Calculated properties

| Crystal | Space group | Case | Theory | Result |
|---|---|---|---|---|
| Mn₃Cr | P4/mmm, #123 | - | DFT-r2SCAN | modulus of elasticity in shear 55.8 GPa; modulus of elasticity in tension 137 GPa; ν 0.22; ρ 6.17 g/cm^3; inverse volume compressibility 82.2 GPa; elastic anisotropy (universal index) 2.1 |
| UK₂I₄Br₂ | C2/m, #12 | - | r2SCAN+U | electron DOS mass m_de 13 m₀; CB effective density of states at 300 K 1.2e+21 cm⁻³; energy separation to the next conduction band of the same spin 0.00 eV; hole eff. mass 4.8 m₀; effective hole mass for density of states calculations 3.9 m₀; effective density of states in the valence band at 300 K 2e+20 cm⁻³ |
| PdCo₂Nb₂ | P4/mbm, #127 | - | DFT-r2SCAN | ε″ (interband, 3 eV) 29; ε″ (interband, 5 eV) 12 |
| YAg2Al2 | I4/mmm | - | DFT-r2SCAN | ε″ (interband, 0.5 eV) 29; ε″ (interband, 0.75 eV) 24; ε″ (interband, 1 eV) 28; ε″ (interband, 1.25 eV) 16; ε″ (interband, 1.5 eV) 14; ε″ (interband, 2 eV) 9.5 |
| Pt₃Mg₂Ge | P6₃/mmc, #194 | - | DFT-r2SCAN | DOS at the Fermi level 0.31 per eV per atom |
| AuCsS₃ | C2/c, #15 | - | r2SCAN+rVV10 | calculated band gap 2.21 eV |
| CaFe2(SeO3)4 | P1 | - | r2SCAN+U | bulk modulus B_0 59 GPa |
| TlLiNaSb | F4̄3m, #216 | Mössbauer signal from 121Sb nuclei | DFT-r2SCAN | Sb Mössbauer isomer shift with respect to InSb 0.09 mm/s; quadrupole coupling eQV_zz at the Sb site 0.00 mm/s |